Simulation summary

formula & case & theory & remark & distance from the attacked C to the double bond's other C [Å] & C–Cl distance (attacked atom to the molecule's Cl) [Å] & distance of the transferred hydrogen atom from the molecule's chlorine atom [Å] & distance from the double bond's other C to the transferred H [Å] \\
\hline
hydrogenated amorphous carbon (a-C:H) with 36% H (modelled as C96H54) & reaction C=C + HCl → C(Cl)-CH of one molecule with one C=C bond, at one 1.37 Å bond picked for a low product, with the attacked C bonded to 1 H and 2 C, and the double bond's other C to 3 C at angles of 108° and 127° to the bond, with the molecule beside it, before it reacts & r2SCAN+rVV10 & the glass is a bond-switching model; other bonds change too; the molecule is no longer intact at the start & 1.55 & 3.39 & 2.32 & 2.17 \\